DFT results

At the r²SCAN level, scandium oxide fluoride [I4_1md] shows a calculated smallest direct gap of 5.18 eV.
At the HSE level, In2SSe3Zn [Amm2] shows a calculated smallest direct gap of 1.63 eV.
At the HSE level, InO4PSr [Pnma] shows a calculated smallest direct gap of 4.09 eV.
According to HSE, indium selenobromide [R3m] has a calculated smallest direct gap of 2.55 eV.